First-principles data

Compound & System & Functional & Remark & Stable charge across the gap of monolayer WS2 [e] \\
\hline
an O dangling bond (backed by two Hf) with added H near the interface of amorphous HfO2 on monolayer WS2 & 1.4 Å into the amorphous HfO2 from interface 2 & HSE06+D3(BJ) & one site in one model; shallow levels aren't counted; a lower structure may be missing & 0.00 \\